DFT results

Q: What does r2SCAN+rVV10 give for the reaction Si-F + HCl → Si-Cl + HF of one molecule with one Si-F bond in fluorosilicate glass (SiOF) with 7 atomic percent fluorine (model composition Si36F8O68) (at one 1.58 Å bond picked for a low transition state, with the attacked Si bonded to F at 1.58, O at 1.61, O at 1.61 and O at 1.61 Å, and the leaving F to 1 Si, in the product) (remark: the glass is a bond-switching model)?
A: The interatomic distance from the attacked Si center to the Cl of the reacting molecule is 2.01 angstrom.

Q: What does r2SCAN+rVV10 give for the reaction Si-OH + HCl → Si-Cl + H2O of one molecule with one Si-OH bond in amorphous SiO2 containing one OH for every six silicon atoms (simulated as Si36O75H6) (at one 1.62 Å bond picked for a low transition state, with the attacked Si bonded to 4 O, and the leaving O to 1 H and 1 Si at an angle of 118° to the bond, in the product) (remark: the glass is a bond-switching model)?
A: The interatomic distance from the attacked Si center to the Cl of the reacting molecule is 2.03 angstrom.

Q: What does r2SCAN+rVV10 give for the reaction Si-H + HCl → Si-Cl + H2 of one molecule with one Si-H bond in hydrogenated amorphous silicon carbon nitride (SiCN:H) with 39 at.% H (model composition Si36N22C28H54) (at one 1.49 Å bond picked as typical, with the attacked Si bonded to 1 H, 2 N and 1 C, and the leaving H to 1 Si, in the product) (remark: the glass is a bond-switching model)?
A: The interatomic distance from the attacked Si center to the Cl of the reacting molecule is 2.09 angstrom.